DFT results

compound  theory  remark  standard deviation over sites of the Fermi level, counted upwards from the conduction band minimum, at which the ion takes two electrons and parts into a neutral O vacancy and a distant ion (charge +1) [eV]
F_O in amorphous In-Zn oxide (In:Zn = 1:2)  DD-PBE0  a learned potential made the glass; not checked against measurements; some of the neutral vacancies are shallow in r2SCAN, and may ionise in a larger cell  0.24